Simulation summary

* indium(I) selenide (space group P-3m1), fixed In2Te cell: hybrid DFT (HSE06) density of states within about 0.2 eV of the Fermi level 0.095 states/eV per atom
* Pt2Ge3S2Se3 (space group R3m), at 0.5 GPa: DFT-PBEsol density of states within about 0.2 eV of the Fermi level 0.399 states/eV per atom